Calculated properties

| Crystal | Symmetry | lab value | Method | Remark | Formation enthalpy [eV per atom] |
|---|---|---|---|---|---|
| AlB$_{2}$NSb$_{2}$ | P3m1, #156 | - | RPA@r2SCAN | - | -0.07 |
| AlFSe | C2/m, #12 | - | rev-vdW-DF2 | - | -1.96 |
| Y3AlN | Pm-3m | - | PBEsol | - | -1.03 |
| Bi$_{2}$S$_{9}$Sb$_{2}$Sc$_{2}$ | Cm, #8 | - | PET-OMAD-S+D3(BJ) (machine-learned potential) | - | -0.97 |
| Ag$_{3}$Pt | I4/mmm, #139 | - | r²SCAN | - | -0.01 |
| HgInPS | R3m | - | r²SCAN | - | -0.33 |
| CoOSc$_{2}$ | R$\bar{3}$m, #166 | - | r2SCAN+rVV10 | - | -1.56 |
| Bi$_{3}$Ga$_{4}$Sb | R3m, #160 | - | optB88-vdW | doubtful: it includes the strain energy of another functional's geometry | -0.02 |
| AlCo$_{3}$NiTa | R3m, #160 | - | RPA@PBEsol | doubtful: it includes the strain energy of another functional's geometry | -0.19 |
| Bi$_{4}$Br$_{2}$O$_{6}$Sr | I4/mmm, #139 | - | r²SCAN | doubtful: it includes the strain energy of another functional's geometry | -1.56 |
| Zr6CuP2 | P-62m | - | HSE06 | - | -0.79 |
| NaTe$_{3}$ | C2/m, #12 | NaTe3 (P-3c1): formation enthalpy = -210.6 kJ/mol | HSE06 | doubtful: it includes the strain energy of another functional's geometry | -0.36 |
| BaMnP$_{2}$V | I$\bar{4}$m2, #119 | - | PBEsol | doubtful | -0.86 |
| C$_{6}$H$_{8}$O$_{4}$ | P$\bar{1}$, #2 | - | r2SCAN+D3(BJ) | - | -0.49 |
| FePt$_{3}$Rh$_{2}$ | P3m1, #156 | - | MACE-MPA-0 (machine-learned potential) | - | -0.06 |
| C$_{8}$NbSi$_{2}$Ti$_{4}$V | Pm, #6 | - | PET-OMat-S (machine-learned potential) | - | -0.06 |
| cesium tetrachloromanganate(II) (Cs$_{2}$MnCl$_{4}$) | I4/mmm, #139 | Cs2MnCl4 (phase not stated): formation enthalpy = -333.8 kcal/mol (298 K, solution calorimetry) | LDA | not the ground state; doubtful: it includes the strain energy of another functional's geometry | -1.70 |
| ordered In$_{0.8}$Al$_{0.2}$P$_{0.8}$Sb$_{0.2}$ | Imm2, #44 | - | PBEsol | - | -0.20 |
| NbRhAu | I4mm | - | MACE-MPA-0 (machine-learned potential) | - | -0.31 |
| SSbSc$_{2}$ | Pmmn, #59 | - | optB88-vdW | - | -1.50 |
| C$_{5}$Si$_{2}$Ta$_{2}$W | P3m1, #156 | - | SCAN+rVV10 | doubtful: it includes the strain energy of another functional's geometry | 0.13 |
| RuSi$_{2}$ | P4/mmm, #123 | RuSi2 (phase not stated): formation enthalpy = -16 kcal/mol, or -0.231 eV/atom (298 K) | SCAN | doubtful: it includes the strain energy of another functional's geometry | -0.45 |
| Ag3AsS3Te | R3m | - | r²SCAN | - | 0.03 |
| Ni$_{3}$Pt$_{4}$Si$_{4}$V | Pm, #6 | - | PBEsol | - | -0.64 |
| CuMg$_{4}$Pd$_{3}$ | Cmcm, #63 | - | PBEsol | - | -0.54 |
| double perovskite Ba2MgWO6 | Fm-3m | - | PBEsol | - | -2.88 |
| SrZrFe4Ge4 | C2/m | - | SCAN | doubtful: it includes the strain energy of another functional's geometry | -0.33 |
| CoFe$_{6}$Mn$_{2}$Ni$_{3}$ | P4mm, #99 | - | PBEsol | doubtful | -0.01 |
| ordered Sn$_{0.2}$Ge$_{0.2}$Si$_{0.6}$ | Imm2, #44 | - | PBEsol | - | 0.09 |
| CoSn | P21/c | CoSn (P6/mmm): formation enthalpy = -7 kcal/mol (298 K) | HSE06 | doubtful: it includes the strain energy of another functional's geometry | 0.41 |
| SnWS2Se2 | P-3m1 | - | HSE06 | doubtful: it includes the strain energy of another functional's geometry | -0.27 |
| C$_{2}$InMgSc$_{4}$ | P$\bar{6}$m2, #187 | - | PET-OMat-S (machine-learned potential) | - | -0.49 |